Simulation summary

Compound	Symmetry	System	Functional	Remark	Result
a-InGaZnO$_4$ (cooling rate 3 K/ps)	-	O atom (bonded to 1 In, 1 Ga and 2 Zn; 3.85 Å from the defect) at interstitial H (charge -1; as H on metal; nearest metals Zn at 1.6 Å, Ga at 2.0 Å, Zn at 2.2 Å, Zn at 2.8 Å and Ga at 2.9 Å)	HSE06 on r²SCAN geometries	such values missed their lab check; a learned potential made the glass; usually not the lowest form at this charge	¹⁷O quadrupolar coupling constant C_Q -2.55 MHz
diamond cubic Si	Fd-3m	B on Si's site next to Ga on Si's site, charge -1, spin 1/2, about C3v symmetry, nucleus: Si with 3 Si at 2.34 to 2.37 Å and 1 Ga at 2.43 Å, 3.96 Å from the atom with the most spin, mean of 3 alike	r²SCAN on HSE06 geometries	probably depends on the cell's size; the isotropic part lacks core polarization	A$_{iso}$(²⁹Si) -4.08 MHz; axial spin-dipolar term b of the ²⁹Si A-tensor (A∥ = a$_{iso}$ + 2b) -2.46 MHz
chlorine substituting for oxygen in amorphous Ga$_2$O$_3$	-	on a threefold-coordinated O site with Ga neighbors at 1.83, 1.91 and 1.92 Å in the pristine host	DD-PBE0	a learned potential made the glass; not checked against measurements; one site in one model; the ion has left its site, so it's more like an interstitial near a neutral vacancy	transition level (+/-) below E$_c$ 0.57 eV
hydroxylated anatase TiO$_2$(001) with 4.7 × 10¹⁴ terminal OH cm⁻² and 0.8 × 10¹⁴ adsorbed HCl cm⁻²	-	A = 1.28 nm² per surface cell	rev-vdW-DF2//r²SCAN+rVV10	a rebuilt layer, which a real surface needn't reach	surface-modification-induced change in vacuum level relative to the electrostatic potential at the slab center -0.24 eV